Compound, Case, Method, Remark, Result
amorphous 1:2:1 indium-gallium-zinc oxide, "O atom (bonded to 2 Ga and 1 Zn; 3.36 Å from the defect) at interstitial H (charge +1; as a hydroxyl; nearest metals Ga at 2.3 Å, Ga at 2.6 Å, In at 2.7 Å, Ga at 2.8 Å and In at 3.0 Å)", LAK on r2SCAN geometries, such values missed their lab check; a learned potential made the glass, ¹⁷O C_Q 3.88 MHz
amorphous 1:4:1 indium-gallium-zinc oxide, "O atom (bonded to 1 In, 2 Ga and 1 Zn at 1.81 to 2.42 Å), sample 6, generated by quenching, no defect introduced", HSE06 on r2SCAN geometries, such values missed their lab check; a learned potential made the glass, ¹⁷O C_Q 4.23 MHz
amorphous In-Ga oxide (In:Ga = 1:2), "O atom (bonded to 2 In and 1 Ga; 2.89 Å from the defect) at an O vacancy holding one H (charge +1; as H on metal; the missing O was bonded to 1 In and 2 Ga; nearest metals Ga at 1.9 Å, In at 2.2 Å, Ga at 2.3 Å, Ga at 3.1 Å and Ga at 3.7 Å)", DFT-r2SCAN, such values missed their lab check; a learned potential made the glass, ¹⁷O C_Q 6.29 MHz; η_Q 0.21
"gallium zinc oxide (amorphous, 2 Ga per 1 Zn)", "O atom (bonded to 3 Ga at 1.85 to 1.95 Å), sample 5, generated by quenching, no defect introduced", DFT-r2SCAN, such values missed their lab check; a learned potential made the glass, ¹⁷O C_Q 5.90 MHz; η_Q 0.32
"indium zinc oxide (amorphous, 1 In per 5 Zn)", "O atom (bonded to 2 In and 2 Zn; 2.85 Å from the defect) at an O vacancy holding one H (charge +1; as H on metal; the missing O was bonded to 4 Zn; nearest metals Zn at 1.9 Å, Zn at 2.0 Å, Zn at 2.0 Å, Zn at 2.6 Å and In at 3.0 Å)", LAK on r2SCAN geometries, such values missed their lab check; a learned potential made the glass, ¹⁷O C_Q 2.28 MHz
low-density a-InGaZnO4 model with ρ = 5.24 g·cm⁻³, "O atom (bonded to 1 In, 2 Ga and 1 Zn; to 2 Ga and 1 Zn without the defect; 3.17 Å from the defect) at an O vacancy holding one H (charge -1; as H on metal; the missing O was bonded to 2 In and 1 Zn; nearest metals In at 1.5 Å, In at 1.8 Å, Zn at 2.1 Å, Ga at 3.3 Å and Zn at 3.5 Å)", HSE06 on r2SCAN geometries, "such values missed their lab check; a learned potential made the glass; it may ionize in a larger cell; metals trap two of the electrons, and in HSE06 such forms are almost never as stable as charge +1", ¹⁷O C_Q 3.85 MHz
amorphous 10:1:1 indium-gallium-zinc oxide, "O atom (bonded to 3 In; 2.96 Å from the defect) at an O vacancy holding one H (charge -1; as H on metal; the missing O was bonded to 4 In; nearest metals In at 2.0 Å, In at 2.0 Å, In at 2.5 Å, In at 2.5 Å and Zn at 3.4 Å)", LAK on r2SCAN geometries, "such values missed their lab check; a learned potential made the glass; it may ionize in a larger cell; metals trap two of the electrons, and in HSE06 such forms are almost never as stable as charge +1", ¹⁷O C_Q 5.44 MHz
amorphous 1:3:2 indium-gallium-zinc oxide, "O atom (bonded to 1 In, 1 Ga and 2 Zn; 3.75 Å from the defect) at an O vacancy with one H 2.6 Å away (charge -1; as H on metal; the missing O was bonded to 1 Ga and 3 Zn; the metals nearest to the vacant site are Ga at 1.5 Å, Zn at 1.7 Å, Zn at 1.8 Å, Zn at 3.0 Å and Ga at 3.3 Å)", HSE06 on r2SCAN geometries, "such values missed their lab check; a learned potential made the glass; metals trap two of the electrons, and in HSE06 such forms are almost never as stable as charge +1; the sign means little, as η is near 1", ¹⁷O C_Q -1.49 MHz